{"compound": "ZrTaHf2", "space_group": "#225", "method": "r2SCAN meta-GGA", "calculated density [g/cc]": 12.44, "average nearest-neighbor distance ⟨dNN⟩ [Å]": 3.010, "a [Å]": 6.952, "Hf-site bond length averaged over the 8 nearest neighbours [Å]": 3.010}
{"compound": "Ca2HgSi", "space_group": "Fm-3m", "method": "r2SCAN meta-GGA", "calculated density [g/cc]": 5.146, "average nearest-neighbor distance ⟨dNN⟩ [Å]": 3.187, "a [Å]": 7.359, "Si-site bond length averaged over the 8 nearest neighbours [Å]": 3.187}
{"compound": "InTaO4", "space_group": "#65", "method": "DFT (PBEsol)", "calculated density [g/cc]": 8.039, "average nearest-neighbor distance ⟨dNN⟩ [Å]": 2.006, "a [Å]": 6.769, "b lattice parameter [Å]": 6.995, "c-axis lattice parameter [Å]": 3.139, "In-site bond length averaged over the 6 nearest neighbours [Å]": 2.156}
{"compound": "MgNbI4", "space_group": "#166", "method": "r²SCAN+D3(BJ)", "calculated density [g/cc]": 5.467, "average nearest-neighbor distance ⟨dNN⟩ [Å]": 2.872, "a [Å]": 3.945, "c-axis lattice parameter [Å]": 42.24, "Nb-site bond length averaged over the 6 nearest neighbours [Å]": 2.880}
{"compound": "CdB2GeO6", "space_group": "#148", "method": "r2SCAN meta-GGA", "calculated density [g/cc]": 5.184, "average nearest-neighbor distance ⟨dNN⟩ [Å]": 1.521, "a [Å]": 4.696, "c-axis lattice parameter [Å]": 15.23, "Cd-site bond length averaged over the 6 nearest neighbours [Å]": 2.319}
{"compound": "MgCu2VTe4", "space_group": "I-42m", "method": "r2SCAN meta-GGA", "calculated density [g/cc]": 5.219, "average nearest-neighbor distance ⟨dNN⟩ [Å]": 2.616, "a [Å]": 6.134, "c-axis lattice parameter [Å]": 12.05, "V-site bond length averaged over the 4 nearest neighbours [Å]": 2.605}
{"compound": "InP", "space_group": "#136", "lab value": "InP (zincblende, F-43m): density = 4.78 g/cm³", "method": "r2SCAN meta-GGA", "calculated density [g/cc]": 4.464, "average nearest-neighbor distance ⟨dNN⟩ [Å]": 2.536, "a [Å]": 7.199, "c-axis lattice parameter [Å]": 4.185, "shortest In nearest-neighbor distance [Å]": 2.536}
{"compound": "In2Ga2Sb3As", "space_group": "P4mm", "method": "r2SCAN meta-GGA", "calculated density [g/cc]": 6.593, "average nearest-neighbor distance ⟨dNN⟩ [Å]": 2.820, "a [Å]": 5.654, "c-axis lattice parameter [Å]": 6.375, "average nearest-neighbor distance around Sb (CN = 5) [Å]": 2.921, "average nearest-neighbor distance around As (CN = 5) [Å]": 2.793}
{"compound": "Cu6InSn", "space_group": "Fm-3m", "method": "r2SCAN meta-GGA", "calculated density [g/cc]": 9.189, "average nearest-neighbor distance ⟨dNN⟩ [Å]": 2.698, "a [Å]": 7.631, "Cu-site bond length averaged over the 12 nearest neighbours [Å]": 2.698}
{"compound": "In2SSe2", "space_group": "#109", "method": "r2SCAN meta-GGA", "calculated density [g/cc]": 4.099, "average nearest-neighbor distance ⟨dNN⟩ [Å]": 2.491, "a [Å]": 7.483, "c-axis lattice parameter [Å]": 12.14, "In-site bond length averaged over the 4 nearest neighbours [Å]": 2.585}
{"compound": "Cu3N", "space_group": "Pm-3m", "system": "+2.4% biaxial strain in the (110) plane", "lab value": "unstrained Cu3N (Pm-3m): density = 5.84 g/cm³ (298 K)", "method": "HSE06 hybrid DFT", "calculated density [g/cc]": 5.965, "average nearest-neighbor distance ⟨dNN⟩ [Å]": 1.921, "distance from nitrogen to the closest atom in its first coordination shell [Å]": 1.910, "maximum first-shell N–neighbour separation r_max [Å]": 1.955, "lattice strain perpendicular to the (110) planes [%]": -2.390}
{"compound": "NaAgCdGeSe4", "space_group": "#82", "method": "r2SCAN meta-GGA", "calculated density [g/cc]": 4.778, "average nearest-neighbor distance ⟨dNN⟩ [Å]": 2.505, "a [Å]": 6.448, "c-axis lattice parameter [Å]": 10.56, "average nearest-neighbor distance around Na (CN = 4) [Å]": 2.898, "average nearest-neighbor distance around Ag (CN = 4) [Å]": 2.659}